Calculated properties

| formula | functional | axial zero-field splitting [MHz] | transverse zero-field splitting E [MHz] | isotropic ¹³C hyperfine coupling constant A<sub>iso</sub> at C1 [MHz] | anisotropic HFCC b of ¹³C at C1 [MHz] |
|---|---|---|---|---|---|
| ClV⁺ center in 3C-SiC with one side and one back Sn atom under (−2, +2, −2)% strain | Our DFT code (PBE, 216 sites) | 946.8 | 21.4 | 103 | 18.4 |
| charge-neutral OV defect with cap germanium and side and back carbon in zinc-blende SiC strained by (−2, −2, +2)% | VASP (PBE) | 1481 | 272 | 33.4 | 24.4 |